- Nb2GaC (R3m): vdW-DF2 DOS near EF (about ±0.2 eV) 0.443 states/eV per atom, average vF 4.284 10⁵ m/s
- BaCaAuGa (R3m), on the lattice of BaCaIrGa: DFT-PBEsol DOS near EF (about ±0.2 eV) 0.805 states/eV per atom, intraband plasma frequency ωp (isotropic average) 3.101 eV, bare in-plane plasma frequency ωp,ab 3.220 eV, c-axis Drude plasma frequency 2.850 eV, orientation-averaged ρλ product 23.21 10⁻¹⁶ Ω m², basal-plane ρλ 22.64 10⁻¹⁶ Ω m²
- PdCu4Sb (F-43m), +2.25% shear strain between [001] and [110]: BEEF-vdW DOS near EF (about ±0.2 eV) 0.420 states/eV per atom, strain energy per atom 0.736 meV/atom, shear stress component 0.751 GPa
- HfTiIr2Ag2Ga2 (P-4m2): DFT-r2SCAN DOS near EF (about ±0.2 eV) 0.638 states/eV per atom
- hexagonal Pd2Ge, +3% biaxial strain in the (0001) plane: DFT-r2SCAN DOS near EF (about ±0.2 eV) 0.238 states/eV per atom, strain energy per atom 8.484 meV/atom, average in-plane stress (tensile positive) 2.220 GPa
- CdAuSn (F-43m): DFT-r2SCAN DOS near EF (about ±0.2 eV) 0.302 states/eV per atom, average vF 11.29 10⁵ m/s, intraband plasma frequency ωp (isotropic average) 6.754 eV, orientation-averaged ρλ product 13.21 10⁻¹⁶ Ω m²
- Re2CoAl3 (P4/mmm): MVS DOS near EF (about ±0.2 eV) 0.744 states/eV per atom
- Si5C3Ge2 (I-4m2), -0.8% biaxial strain in the (001) plane: HISS DOS near EF (about ±0.2 eV) 0.083 states/eV per atom, average in-plane stress (tensile positive) -2.272 GPa